Relaxed structures from a DFT study of Au on Si's site next to a vacancy of Si in Si (Fd-3m)

They can include metastable forms and reference structures, such as a clean host or a free molecule. Learned potentials proposed many of the starting structures, and made any amorphous part.

A periodic cell (AuSi254, charge -1), relaxed in HSE06:
255
Lattice="-10.8781 10.8781 10.8781 10.8781 -10.8781 10.8781 10.8781 10.8781 -10.8781" pbc="T T T"
Si 9.655 9.467 -9.381
Si 8.215 10.855 -8.135
Si 11.106 8.165 -7.931
Si 9.541 6.801 -6.803
Si 6.818 9.513 -6.793
Si 5.439 5.44 -5.437
Si 10.879 5.463 -5.436
Si 8.178 8.153 -5.433
Si 5.447 10.875 -5.445
Si 12.243 7.027 -4.307
Si 4.077 4.078 -4.076
Si 9.527 4.089 -4.08
Si 14.933 4.136 -4.103
Si 6.804 6.8 -4.081
Si 4.081 9.519 -4.081
Si 9.541 9.523 -4.082
Si 6.808 12.234 -4.083
Si 4.082 14.956 -4.081
Si 13.545 5.577 -2.857
Si 5.434 2.718 -2.715
Si 10.881 2.729 -2.724
Si 16.298 2.756 -2.738
Si 2.713 5.413 -2.693
Si 8.159 5.439 -2.719
Si 5.439 8.156 -2.72
Si 10.879 8.155 -2.743
Si 2.719 10.878 -2.719
Si 8.167 10.878 -2.729
Si 5.444 13.596 -2.724
Si 2.722 16.318 -2.719
Si 4.076 1.356 -1.351
Si 9.522 1.365 -1.362
Si 14.967 1.377 -1.366
Si 6.798 4.079 -1.36
Si 12.243 4.154 -1.434
Si 4.077 6.795 -1.359
Si 9.527 6.8 -1.369
Si 6.804 9.519 -1.364
Si 4.08 12.241 -1.36
Si 1.359 14.962 -1.355
Si 1.361 4.034 -1.315
Si 5.43 0 0.009
Si 10.879 0.004 -0.002
Si 16.333 0.01 0.006
Si 8.158 2.72 0
Si 13.595 2.765 -0.046
Si 5.434 5.434 0.002
Si 10.881 5.443 -0.01
Si 2.716 8.155 0.001
Si 8.162 8.158 -0.006
Si 5.441 10.879 -0.001
Si 2.719 13.603 0.004
Si 0 16.326 0.009
Si 0.023 -0.023 0.057
Si 2.713 2.645 0.074
Si 12.243 1.386 1.333
Si 14.967 4.085 1.343
Si 4.077 -1.356 1.383
Si 9.517 -1.357 1.36
Si 14.964 -1.353 1.358
Si 17.713 1.341 1.378
Si 6.797 1.361 1.359
Si -1.342 4.043 1.378
Si 4.076 4.07 1.363
Si 9.522 4.082 1.354
Si 1.353 6.792 1.358
Si 6.799 6.798 1.357
Si 12.243 6.802 1.352
Si 4.078 9.518 1.359
Si 9.518 9.521 1.359
Si 1.356 12.239 1.36
Si 6.796 12.243 1.364
Si -1.361 14.959 1.359
Si 4.078 14.967 1.368
Si 1.355 17.679 1.383
Si 1.411 1.222 1.497
Si 5.415 -2.723 2.721
Si 10.875 -2.72 2.721
Si 16.325 -2.714 2.722
Si 8.152 -0.001 2.721
Si 13.598 0.014 2.705
Si 0.023 2.663 2.743
Si 5.43 2.711 2.72
Si 10.879 2.721 2.715
Si 16.333 2.714 2.709
Si 2.714 5.431 2.722
Si 8.157 5.437 2.718
Si 13.603 5.438 2.712
Si -0.015 8.158 2.705
Si 5.439 8.159 2.72
Si 10.879 8.158 2.717
Si 2.719 10.881 2.721
Si 8.157 10.882 2.721
Si 0.001 13.603 2.721
Si 5.435 13.607 2.722
Si -2.711 16.326 2.72
Si 2.723 16.341 2.721
Si 2.713 -0.228 2.947
Si 9.51 -4.076 4.084
Si 14.959 -4.077 4.079
Si 3.851 -3.851 4.085
Si 6.778 -1.354 4.073
Si 12.239 -1.355 4.075
Si -1.223 1.222 4.131
Si 4.076 1.337 4.075
Si 9.517 1.36 4.076
Si 14.964 1.362 4.073
Si -4.034 4.034 4.081
Si 1.365 4.06 4.085
Si 6.794 4.074 4.079
Si 12.241 4.081 4.075
Si -1.362 6.792 4.073
Si 4.077 6.796 4.079
Si 9.517 6.8 4.079
Si 1.355 9.517 4.075
Si 6.797 9.522 4.082
Si -1.36 12.239 4.076
Si 4.076 12.246 4.084
Si -4.075 14.962 4.079
Si 1.353 14.978 4.073
Au 2.039 -2.04 4.759
Si 10.87 -5.441 5.445
Si 5.301 -5.301 5.387
Si 8.139 -2.714 5.433
Si 13.595 -2.724 5.443
Si 0.228 -0.228 5.433
Si 5.415 -0.002 5.443
Si 10.875 -0.002 5.439
Si -2.646 2.645 5.433
Si 2.725 2.7 5.445
Si 8.153 2.716 5.439
Si 13.601 2.718 5.435
Si -5.413 5.413 5.433
Si 0.002 5.431 5.433
Si 5.438 5.439 5.441
Si 10.878 5.439 5.439
Si -2.719 8.155 5.435
Si 2.723 8.16 5.443
Si 8.159 8.162 5.442
Si -5.439 10.878 5.439
Si 0.001 10.881 5.439
Si 5.44 10.886 5.445
Si -2.716 13.603 5.439
Si 2.713 13.617 5.433
Si 3.851 -1.365 6.571
Si 9.501 -6.793 6.808
Si 6.741 -4.056 6.775
Si 12.236 -4.093 6.813
Si 9.51 -1.365 6.795
Si 1.355 1.337 6.796
Si 6.789 1.351 6.798
Si 12.237 1.36 6.798
Si -1.357 4.07 6.796
Si 4.077 4.074 6.797
Si 9.515 4.079 6.8
Si -4.079 6.795 6.797
Si 1.359 6.796 6.797
Si 6.8 6.8 6.802
Si 12.237 6.801 6.801
Si -6.801 9.519 6.801
Si -1.361 9.518 6.798
Si 4.093 9.52 6.813
Si 9.516 9.525 6.806
Si -4.079 12.24 6.8
Si 1.364 12.246 6.795
Si 6.792 12.255 6.808
Si 5.301 -2.667 8.021
Si 8.122 -5.42 8.14
Si 2.723 -0.002 8.135
Si 0 2.711 8.149
Si 10.868 -8.164 8.175
Si 10.87 -2.726 8.16
Si 8.148 -0.003 8.155
Si 5.439 2.718 8.159
Si 10.876 2.72 8.161
Si -2.718 5.434 8.154
Si 2.722 5.439 8.158
Si 8.16 5.444 8.164
Si -5.44 8.156 8.159
Si 0 8.159 8.159
Si 5.465 8.164 8.185
Si 10.881 8.164 8.166
Si -8.165 10.875 8.166
Si -2.721 10.879 8.161
Si 2.725 10.886 8.16
Si 8.164 10.888 8.175
Si 6.724 -1.366 9.444
Si 6.795 -6.796 9.515
Si 4.055 -4.056 9.461
Si 9.501 -4.089 9.512
Si 1.353 -1.354 9.498
Si 12.234 -1.363 9.517
Si -1.361 1.361 9.517
Si 4.078 1.351 9.509
Si 9.512 1.356 9.516
Si -4.08 4.079 9.518
Si 1.359 4.074 9.514
Si 6.798 4.08 9.518
Si -6.801 6.8 9.524
Si -1.363 6.798 9.519
Si 4.082 6.8 9.52
Si 9.521 6.802 9.528
Si -9.513 9.513 9.538
Si -4.084 9.519 9.524
Si 1.362 9.522 9.517
Si 9.536 -9.537 9.554
Si 6.844 9.516 9.564
Si 5.42 -5.42 10.842
Si 8.113 -2.717 10.833
Si 8.161 -8.161 10.881
Si 10.868 -5.455 10.884
Si 2.713 -2.714 10.859
Si 0.001 -0.001 10.872
Si 5.435 -0.003 10.868
Si 10.874 -0.001 10.876
Si -2.72 2.72 10.878
Si 2.719 2.716 10.873
Si 8.158 2.72 10.878
Si -5.439 5.439 10.879
Si -0.002 5.437 10.877
Si 5.444 5.444 10.88
Si -8.153 8.153 10.898
Si -2.726 8.158 10.882
Si 2.723 8.162 10.879
Si 8.233 8.165 10.952
Si 6.792 -4.089 12.221
Si 4.076 -1.365 12.23
Si 9.491 -1.365 12.211
Si 1.356 1.36 12.237
Si 6.796 1.356 12.232
Si -1.366 4.082 12.242
Si 4.08 4.079 12.235
Si -4.089 6.8 12.247
Si 1.359 6.8 12.237
Si 6.808 6.802 12.241
Si 8.164 -5.456 13.588
Si 5.44 -2.726 13.59
Si 2.719 -0.002 13.595
Si 8.157 -0.001 13.594
Si -0.004 2.721 13.599
Si 5.441 2.72 13.596
Si -2.73 5.443 13.601
Si 2.719 5.439 13.598
Si 4.093 -4.093 14.956
Si 1.355 -1.355 14.959
Si 6.797 -1.363 14.953
Si -1.387 1.386 14.963
Si 4.078 1.36 14.957
Si 1.355 4.081 14.961
Si -4.154 4.154 14.963
Si 2.723 -2.724 16.315
Si -0.015 0.014 16.318
Si 2.716 2.718 16.321
Si -2.766 2.765 16.315
Si 1.353 1.362 17.684

A periodic cell (AuSi254, charge -1), relaxed in DD-r2SCAN (8.5% exact exchange):
255
Lattice="-10.8755 10.8755 10.8755 10.8755 -10.8755 10.8755 10.8755 10.8755 -10.8755" pbc="T T T"
Si 9.651 9.464 -9.38
Si 8.213 10.852 -8.133
Si 11.1 8.159 -7.931
Si 6.816 9.511 -6.791
Si 5.438 5.438 -5.435
Si 10.876 5.46 -5.433
Si 8.175 8.151 -5.431
Si 5.445 10.873 -5.443
Si 12.237 7.023 -4.303
Si 4.076 4.077 -4.074
Si 9.524 4.087 -4.079
Si 14.93 4.135 -4.102
Si 6.802 6.798 -4.079
Si 4.08 9.517 -4.08
Si 9.537 9.52 -4.079
Si 6.806 12.231 -4.081
Si 4.081 14.952 -4.079
Si 13.541 5.574 -2.855
Si 5.433 2.717 -2.713
Si 10.878 2.728 -2.722
Si 16.294 2.755 -2.737
Si 2.713 5.412 -2.693
Si 8.157 5.437 -2.718
Si 5.438 8.154 -2.719
Si 10.876 8.153 -2.74
Si 2.718 10.875 -2.718
Si 8.164 10.875 -2.727
Si 5.442 13.592 -2.723
Si 2.721 16.314 -2.718
Si 9.52 1.365 -1.361
Si 14.963 1.376 -1.365
Si 6.796 4.078 -1.359
Si 12.24 4.151 -1.432
Si 4.076 6.794 -1.358
Si 9.524 6.798 -1.367
Si 6.801 9.516 -1.363
Si 4.079 12.237 -1.359
Si 1.358 14.957 -1.354
Si 4.075 1.356 -1.35
Si 1.361 4.034 -1.315
Si 5.429 -0.001 0.009
Si 10.876 0.004 -0.001
Si 16.329 0.01 0.006
Si 8.156 2.719 0
Si 13.592 2.763 -0.044
Si 5.433 5.433 0.002
Si 10.878 5.441 -0.009
Si 2.715 8.153 0.002
Si 8.16 8.156 -0.005
Si 5.439 10.877 0
Si 2.718 13.599 0.004
Si 0 16.322 0.009
Si 0.023 -0.024 0.057
Si 2.712 2.646 0.073
Si 12.24 1.385 1.334
Si 14.963 4.084 1.343
Si 4.077 -1.355 1.382
Si 9.515 -1.357 1.36
Si 14.961 -1.353 1.358
Si 17.708 1.341 1.378
Si 6.795 1.36 1.359
Si -1.342 4.042 1.378
Si 4.075 4.069 1.363
Si 9.52 4.08 1.355
Si 1.352 6.79 1.358
Si 6.797 6.796 1.358
Si 12.24 6.8 1.352
Si 4.077 9.516 1.36
Si 9.516 9.519 1.359
Si 1.356 12.236 1.36
Si 6.794 12.24 1.364
Si -1.361 14.955 1.359
Si 4.077 14.962 1.368
Si 1.355 17.673 1.382
Si 1.411 1.223 1.496
Si 10.872 -2.719 2.721
Si 16.321 -2.714 2.722
Si 8.151 -0.001 2.72
Si 13.595 0.014 2.706
Si 0.023 2.662 2.743
Si 5.429 2.711 2.72
Si 10.876 2.72 2.715
Si 16.329 2.713 2.709
Si 2.713 5.43 2.722
Si 8.156 5.436 2.718
Si 13.6 5.436 2.712
Si -0.014 8.156 2.706
Si 5.437 8.157 2.72
Si 10.877 8.156 2.717
Si 2.719 10.878 2.721
Si 8.154 10.879 2.721
Si 0.001 13.6 2.72
Si 5.433 13.604 2.722
Si -2.711 16.322 2.72
Si 2.722 16.335 2.72
Si 2.715 -0.225 2.945
Si 9.507 -4.075 4.084
Si 14.956 -4.076 4.078
Si 3.852 -3.853 4.081
Si 6.777 -1.353 4.073
Si 12.236 -1.355 4.074
Si -1.224 1.223 4.131
Si 4.077 1.338 4.075
Si 9.515 1.359 4.076
Si 14.961 1.361 4.072
Si -4.035 4.034 4.081
Si 1.364 4.059 4.084
Si 6.793 4.073 4.078
Si 12.238 4.08 4.075
Si -1.362 6.79 4.072
Si 4.076 6.795 4.078
Si 9.515 6.798 4.079
Si 1.354 9.515 4.074
Si 6.795 9.52 4.082
Si -1.36 12.236 4.076
Si 4.075 12.243 4.084
Si -4.074 14.958 4.078
Si 1.353 14.973 4.072
Si -1.338 17.673 4.075
Au 2.038 -2.039 4.758
Si 10.867 -5.439 5.445
Si 5.301 -5.302 5.386
Si 8.137 -2.713 5.432
Si 13.592 -2.723 5.443
Si 0.225 -0.225 5.435
Si 5.415 -0.001 5.442
Si 10.872 -0.002 5.439
Si -2.647 2.646 5.432
Si 2.724 2.7 5.444
Si 8.151 2.715 5.438
Si 13.597 2.718 5.435
Si -5.412 5.412 5.433
Si 0.002 5.43 5.433
Si 5.437 5.437 5.441
Si 10.876 5.438 5.438
Si -2.718 8.153 5.435
Si 2.723 8.158 5.443
Si 8.157 8.16 5.442
Si -5.438 10.875 5.438
Si 0.001 10.878 5.439
Si 5.439 10.883 5.445
Si -2.716 13.599 5.438
Si 2.713 13.614 5.432
Si 3.852 -1.362 6.572
Si 9.499 -6.791 6.807
Si 6.74 -4.055 6.774
Si 12.233 -4.092 6.811
Si 9.507 -1.365 6.795
Si 1.355 1.338 6.797
Si 6.788 1.351 6.797
Si 12.234 1.36 6.797
Si -1.357 4.069 6.795
Si 4.076 4.073 6.796
Si 9.513 4.078 6.799
Si -4.078 6.794 6.796
Si 1.358 6.795 6.796
Si 6.798 6.799 6.801
Si 12.234 6.799 6.8
Si -6.8 9.517 6.8
Si -1.36 9.516 6.797
Si 4.091 9.517 6.811
Si 9.514 9.523 6.805
Si -4.079 12.237 6.799
Si 1.364 12.243 6.795
Si 6.791 12.252 6.807
Si 5.301 -2.666 8.021
Si 8.12 -5.419 8.139
Si 2.722 -0.001 8.135
Si 0 2.711 8.149
Si 10.865 -8.162 8.173
Si 10.867 -2.725 8.159
Si 8.147 -0.003 8.153
Si 5.438 2.718 8.158
Si 10.874 2.719 8.159
Si -2.718 5.433 8.153
Si 2.721 5.437 8.157
Si 8.158 5.442 8.162
Si -5.439 8.154 8.157
Si 0 8.157 8.157
Si 5.463 8.162 8.183
Si 10.878 8.162 8.165
Si -8.163 10.873 8.165
Si -2.72 10.877 8.159
Si 2.725 10.883 8.159
Si 8.162 10.885 8.173
Si 6.724 -1.365 9.444
Si 6.794 -6.794 9.513
Si 4.054 -4.055 9.46
Si 9.499 -4.088 9.511
Si 1.353 -1.353 9.497
Si 12.231 -1.363 9.515
Si -1.361 1.36 9.515
Si 4.077 1.351 9.508
Si 9.51 1.355 9.514
Si -4.079 4.078 9.516
Si 1.358 4.074 9.513
Si 6.797 4.079 9.516
Si -6.799 6.798 9.522
Si -1.362 6.796 9.517
Si 4.081 6.799 9.518
Si 9.519 6.8 9.526
Si -9.511 9.51 9.535
Si -4.083 9.516 9.521
Si 1.362 9.52 9.515
Si 9.534 -9.535 9.553
Si 6.841 9.514 9.561
Si 5.419 -5.419 10.84
Si 8.111 -2.717 10.831
Si 8.159 -8.16 10.879
Si 10.865 -5.454 10.882
Si 2.713 -2.713 10.857
Si 0.001 -0.001 10.871
Si 5.433 -0.003 10.867
Si 10.871 -0.001 10.874
Si -2.72 2.719 10.876
Si 2.718 2.715 10.871
Si 8.156 2.719 10.876
Si -5.438 5.437 10.877
Si -0.002 5.436 10.876
Si 5.442 5.442 10.878
Si -8.151 8.151 10.895
Si -2.724 8.156 10.879
Si 2.722 8.16 10.877
Si 8.229 8.163 10.949
Si 6.791 -4.088 12.219
Si 4.075 -1.365 12.227
Si 9.489 -1.365 12.209
Si 1.356 1.359 12.235
Si 6.794 1.355 12.23
Si -1.365 4.08 12.24
Si 4.079 4.078 12.233
Si -4.087 6.798 12.244
Si 1.359 6.798 12.235
Si 6.806 6.8 12.239
Si 8.162 -5.454 13.585
Si 5.439 -2.725 13.587
Si 2.719 -0.002 13.592
Si 8.154 -0.001 13.591
Si -0.004 2.72 13.596
Si 5.439 2.719 13.594
Si -2.729 5.441 13.598
Si 2.718 5.438 13.596
Si -5.46 8.153 13.595
Si 4.091 -4.092 14.953
Si 1.354 -1.355 14.956
Si 6.795 -1.363 14.951
Si -1.386 1.385 14.96
Si 4.077 1.36 14.954
Si 1.355 4.08 14.958
Si -4.152 4.151 14.96
Si 2.723 -2.723 16.312
Si -0.014 0.014 16.315
Si 2.715 2.718 16.317
Si -2.764 2.763 16.312
Si 1.352 1.361 17.68

A periodic cell (AuSi254, charge -1), relaxed in r2SCAN:
255
Lattice="-10.8885 10.8885 10.8885 10.8885 -10.8885 10.8885 10.8885 10.8885 -10.8885" pbc="T T T"
Si 9.661 9.475 -9.393
Si 8.222 10.865 -8.143
Si 11.111 8.17 -7.943
Si 6.823 9.522 -6.8
Si 5.444 5.445 -5.441
Si 10.889 5.466 -5.44
Si 8.185 8.16 -5.438
Si 5.451 10.886 -5.449
Si 12.253 7.028 -4.306
Si 4.081 4.082 -4.079
Si 9.535 4.091 -4.084
Si 14.948 4.14 -4.106
Si 6.81 6.807 -4.084
Si 4.085 9.528 -4.085
Si 9.548 9.532 -4.084
Si 6.814 12.246 -4.086
Si 4.086 14.97 -4.084
Si 13.558 5.579 -2.856
Si 5.439 2.72 -2.717
Si 10.891 2.731 -2.725
Si 16.314 2.758 -2.74
Si 2.716 5.419 -2.696
Si 8.167 5.444 -2.721
Si 5.444 8.164 -2.722
Si 10.889 8.162 -2.744
Si 2.721 10.887 -2.722
Si 8.174 10.888 -2.73
Si 5.449 13.609 -2.726
Si 2.724 16.333 -2.721
Si 4.08 1.358 -1.352
Si 9.531 1.366 -1.363
Si 14.981 1.377 -1.366
Si 6.805 4.083 -1.361
Si 12.255 4.155 -1.432
Si 4.081 6.802 -1.359
Si 9.535 6.806 -1.369
Si 6.809 9.528 -1.364
Si 4.084 12.252 -1.361
Si 1.36 14.975 -1.356
Si 1.362 4.04 -1.317
Si 5.435 -0.001 0.008
Si 10.889 0.004 -0.001
Si 16.348 0.01 0.006
Si 8.166 2.722 0
Si 13.608 2.766 -0.043
Si 5.439 5.439 0.002
Si 10.891 5.448 -0.009
Si 2.718 8.163 0.002
Si 8.169 8.166 -0.004
Si 5.446 10.89 0
Si 2.722 13.615 0.004
Si 0 16.341 0.008
Si 0.022 -0.023 0.057
Si 2.715 2.65 0.072
Si 12.254 1.387 1.336
Si 14.981 4.089 1.345
Si 4.082 -1.357 1.383
Si 9.526 -1.358 1.362
Si 14.978 -1.355 1.36
Si 17.729 1.343 1.38
Si 6.803 1.362 1.361
Si -1.343 4.047 1.38
Si 4.079 4.074 1.365
Si 9.531 4.085 1.356
Si 1.354 6.798 1.36
Si 6.805 6.804 1.359
Si 12.254 6.808 1.354
Si 4.081 9.527 1.361
Si 9.527 9.53 1.361
Si 1.358 12.25 1.362
Si 6.803 12.255 1.366
Si -1.362 14.973 1.361
Si 4.082 14.98 1.369
Si 1.356 17.695 1.383
Si 1.412 1.227 1.496
Si 10.885 -2.723 2.724
Si 16.34 -2.717 2.725
Si 8.16 -0.001 2.724
Si 13.611 0.013 2.709
Si 0.022 2.666 2.746
Si 5.435 2.714 2.723
Si 10.889 2.724 2.719
Si 16.348 2.716 2.713
Si 2.716 5.436 2.725
Si 8.165 5.442 2.721
Si 13.616 5.443 2.715
Si -0.014 8.165 2.709
Si 5.444 8.167 2.724
Si 10.89 8.166 2.72
Si 2.722 10.891 2.724
Si 8.164 10.892 2.724
Si 0.001 13.616 2.724
Si 5.44 13.62 2.725
Si -2.715 16.341 2.723
Si 2.726 16.354 2.723
Si 2.718 -0.223 2.945
Si 9.519 -4.08 4.089
Si 14.974 -4.081 4.083
Si 3.86 -3.86 4.087
Si 6.786 -1.355 4.078
Si 12.25 -1.357 4.079
Si -1.227 1.227 4.136
Si 4.082 1.339 4.079
Si 9.526 1.361 4.081
Si 14.978 1.363 4.077
Si -4.04 4.04 4.085
Si 1.366 4.064 4.089
Si 6.801 4.079 4.083
Si 12.252 4.084 4.08
Si -1.364 6.798 4.077
Si 4.081 6.803 4.083
Si 9.527 6.806 4.084
Si 1.356 9.526 4.079
Si 6.803 9.531 4.087
Si -1.362 12.25 4.081
Si 4.079 12.257 4.089
Si -4.079 14.975 4.083
Si 1.354 14.991 4.078
Si -1.34 17.695 4.079
Au 2.041 -2.042 4.764
Si 5.309 -5.31 5.392
Si 8.147 -2.717 5.439
Si 13.608 -2.726 5.449
Si 0.222 -0.223 5.441
Si 5.422 -0.001 5.449
Si 10.885 -0.002 5.445
Si -2.651 2.65 5.439
Si 8.161 2.719 5.445
Si 13.613 2.721 5.441
Si -5.419 5.419 5.439
Si 0.002 5.436 5.439
Si 5.443 5.444 5.447
Si 10.889 5.444 5.444
Si -2.722 8.163 5.441
Si 2.726 8.168 5.449
Si 8.167 8.17 5.448
Si -5.445 10.887 5.444
Si 0.001 10.891 5.445
Si -2.719 13.615 5.445
Si 2.716 13.63 5.439
Si 10.881 -5.446 5.451
Si 2.727 2.703 5.451
Si 5.445 10.896 5.451
Si 3.86 -1.365 6.583
Si 9.51 -6.799 6.815
Si 6.748 -4.06 6.783
Si 12.248 -4.097 6.819
Si 9.519 -1.366 6.803
Si 1.356 1.339 6.805
Si 6.796 1.353 6.805
Si 12.249 1.361 6.805
Si -1.358 4.074 6.803
Si 4.081 4.078 6.804
Si 9.525 4.083 6.807
Si -4.082 6.802 6.804
Si 1.36 6.803 6.804
Si 6.806 6.807 6.809
Si 12.248 6.807 6.808
Si -6.808 9.528 6.808
Si -1.362 9.527 6.805
Si 4.096 9.529 6.819
Si 9.525 9.534 6.813
Si -4.084 12.252 6.807
Si 1.366 12.257 6.803
Si 6.799 12.266 6.815
Si 5.309 -2.67 8.032
Si 8.13 -5.426 8.148
Si 2.726 -0.001 8.145
Si 10.878 -8.172 8.183
Si 10.88 -2.728 8.168
Si 8.156 -0.003 8.163
Si 0 2.714 8.159
Si 5.444 2.721 8.167
Si 10.887 2.722 8.169
Si -2.721 5.439 8.162
Si 2.724 5.444 8.166
Si 8.168 5.449 8.172
Si -5.445 8.164 8.167
Si 0 8.167 8.167
Si 5.469 8.172 8.192
Si 10.891 8.172 8.175
Si -8.172 10.886 8.175
Si -2.723 10.89 8.169
Si 2.728 10.896 8.168
Si 8.171 10.898 8.183
Si 6.802 -6.802 9.525
Si 4.059 -4.06 9.472
Si 9.51 -4.093 9.522
Si 1.354 -1.355 9.509
Si 6.733 -1.367 9.456
Si 12.245 -1.364 9.527
Si -1.362 1.362 9.526
Si 4.082 1.353 9.52
Si 9.522 1.357 9.526
Si -4.084 4.083 9.528
Si 1.36 4.079 9.524
Si 6.805 4.083 9.528
Si -6.807 6.807 9.533
Si -1.364 6.804 9.528
Si 4.086 6.807 9.529
Si 9.53 6.808 9.537
Si -9.523 9.522 9.547
Si -4.087 9.528 9.532
Si 1.364 9.531 9.527
Si 9.545 -9.546 9.564
Si 6.848 9.526 9.571
Si 8.122 -2.72 10.845
Si 8.169 -8.169 10.892
Si 10.878 -5.46 10.895
Si 5.425 -5.426 10.853
Si 2.716 -2.717 10.87
Si 0.001 -0.001 10.884
Si 5.44 -0.003 10.88
Si 10.884 -0.001 10.887
Si -2.723 2.722 10.889
Si 2.722 2.719 10.884
Si 8.166 2.722 10.889
Si -5.444 5.444 10.89
Si -0.002 5.442 10.889
Si 5.449 5.448 10.891
Si -8.161 8.16 10.908
Si -2.727 8.166 10.892
Si 2.725 8.17 10.89
Si 8.237 8.172 10.96
Si 6.799 -4.093 12.234
Si 4.079 -1.366 12.242
Si 9.501 -1.366 12.224
Si 1.358 1.361 12.249
Si 6.803 1.357 12.245
Si 4.084 4.083 12.248
Si 1.361 6.806 12.25
Si -1.367 4.085 12.254
Si -4.092 6.806 12.258
Si 6.814 6.808 12.253
Si 8.171 -5.46 13.601
Si 5.445 -2.728 13.604
Si 2.722 -0.002 13.608
Si 8.164 -0.001 13.607
Si -0.004 2.724 13.612
Si 5.446 2.722 13.61
Si -2.732 5.448 13.614
Si 2.721 5.444 13.612
Si -5.467 8.162 13.612
Si 4.096 -4.097 14.971
Si 1.356 -1.357 14.973
Si 6.803 -1.364 14.968
Si -1.387 1.387 14.977
Si 4.081 1.361 14.972
Si 1.357 4.084 14.975
Si -4.156 4.155 14.978
Si 2.726 -2.726 16.332
Si -0.014 0.013 16.334
Si 2.718 2.721 16.337
Si -2.766 2.766 16.331
Si 1.354 1.363 17.701
